DFT results

compound & space group & system & theory & remark & defect formation enthalpy ΔH$_f$ [eV] \\
\hline
Pb$_4$Sn$_3$Te$_7$ & P-1, no. 2 & neutral tin vacancy (V$_\text{Sn}$) (site 1 of 2), pure-element reservoirs, 28-atom supercell & DFT-LDA & doubtful: it includes the strain energy of another functional's geometry & 1.35 \\